Computed values

r²SCAN predicts that an O atom (bonded to 2 In, 1 Ga and 1 Zn; 3.88 Å from the defect) at interstitial H (charge +1; as a hydroxyl; nearest metals In at 2.7 Å, In at 2.8 Å, Zn at 2.9 Å, In at 3.2 Å and In at 3.6 Å) in reduced-density amorphous InGaZnO₄ (ρ = 4.75 g cm⁻³) (remark: such values missed their lab check; a learned potential made the glass; includes a lasting rearrangement of the glass) has a C_Q (e²qQ/h) of ¹⁷O of -3.08 MHz and an electric field gradient asymmetry parameter of 0.61.